{"compound": "C8H4KNO2", "space_group": "P21/c", "method": "r2SCAN+rVV10", "atomic volume [Å³ per atom]": 11}
{"compound": "Zr3Ni3Zn", "space_group": "No. 63", "method": "r2SCAN meta-GGA", "electric field gradient Vzz at Zn [×10²¹ V/m²]": 7.93, "zinc electric field gradient (EFG) asymmetry parameter": 0.45, "absolute value of eQV_zz/h at the zinc nucleus [MHz]": 23.4, "highest nuclear quadrupole resonance frequency of zinc [MHz]": 6.77}
{"compound": "NbWPd", "space_group": "P4/nmm", "method": "r2SCAN meta-GGA", "imaginary part of the dielectric constant due to interband transitions at 3 eV": 25, "imaginary part of the dielectric constant due to interband transitions at 5 eV": 15}
{"compound": "Pd12AgBi3", "space_group": "No. 123", "method": "r2SCAN meta-GGA", "atomic volume [Å³ per atom]": 17}
{"compound": "Li4CeCu3F12", "space_group": "Im-3", "method": "r2SCAN+U", "average Bader volume of Li [Å3]": 2.7, "average Bader volume of Ce [Å3]": 15.7, "average Bader volume of Cu [Å3]": 11.0, "average Bader volume of F [Å3]": 12.0}
{"compound": "ScMgAu4Al2", "space_group": "No. 166", "method": "r2SCAN meta-GGA", "ρλ figure of merit along the worst transport axis [×10⁻¹⁶ Ω m²]": 13.0}
{"compound": "Sn3Te2I2", "space_group": "C2/m", "method": "HSE06 hybrid DFT", "computed Eg [eV]": 1.0}
{"compound": "C4H3BrN2O", "space_group": "P21/c", "method": "r2SCAN+rVV10", "2p orbital population per C atom (occupied states)": 2.3, "centroid of the occupied C 2p PDOS (E_VBM = 0) [eV]": -5.85, "1s orbital population per H atom (occupied states)": 0.6, "centroid of the occupied H 1s PDOS (E_VBM = 0) [eV]": -6.78, "2p orbital population per O atom (occupied states)": 4.7, "centroid of the occupied O 2p PDOS (E_VBM = 0) [eV]": -3.02}
{"compound": "Ti2MoTc3", "space_group": "No. 123", "method": "r2SCAN meta-GGA", "⟨q_Bader⟩(Ti) [e]": 1.31, "⟨q_Bader⟩(Mo) [e]": 0.44, "⟨q_Bader⟩(Tc) [e]": -1.02}
{"compound": "ordered Ra2CuO2I0.5Br0.5", "space_group": "No. 10", "method": "r2SCAN+rVV10", "⟨q_Bader⟩(Ra) [e]": 1.56, "⟨q_Bader⟩(Cu) [e]": 0.40, "⟨q_Bader⟩(O) [e]": -1.36, "⟨q_Bader⟩(I) [e]": -0.77, "⟨q_Bader⟩(Br) [e]": -0.83}
{"compound": "Sc2Mo4Al3C3", "space_group": "No. 63", "method": "r2SCAN meta-GGA", "Drude plasma frequency [eV]": 2.09, "Fermi velocity vF (rms) [×10⁵ m/s]": 1.99, "product of electrical resistivity ρ and carrier mean free path λ [×10⁻¹⁶ Ω m²]": 24.9, "smallest principal plasma frequency [eV]": 1.80, "plasma frequency along the direction where it is highest [eV]": 2.49, "resistivity scaling figure of merit ρλ for the best axis [×10⁻¹⁶ Ω m²]": 19.7}
{"compound": "HfNiPt", "space_group": "No. 129", "method": "r2SCAN meta-GGA", "absolute value of eQV_zz/h at the nickel nucleus [MHz]": 4.25, "highest nuclear quadrupole resonance frequency of nickel [MHz]": 2.12}
{"compound": "LaZn3Ga", "space_group": "No. 107", "method": "r2SCAN meta-GGA", "imaginary part of the dielectric constant due to interband transitions at 3 eV": 12, "imaginary part of the dielectric constant due to interband transitions at 5 eV": 8.7}
{"compound": "PbN2Cl2", "space_group": "No. 12", "method": "r2SCAN shifted to the HSE06 gap + SOC", "RI (long-wavelength limit)": 1.83, "electronic part of the relative permittivity (εel)": 3.34, "index of refraction n for 589 nm light": 1.89, "double refraction at long wavelengths": 0.119, "birefringence (λ = 589 nm)": 0.132, "Abbe number Vd": 19}
{"compound": "Mg2PdAu4Zn", "space_group": "No. 123", "method": "r2SCAN meta-GGA", "average interband dielectric loss factor ε″ over the 800–2500 nm band": 28}
{"compound": "Rb2CoPt2S4", "space_group": "No. 12", "method": "r2SCAN+rVV10", "net magnetic moment μ [μB per atom]": 0.0}